* CrFe2As (Cmcm): r²SCAN magnetic moment 0.0 μB per atom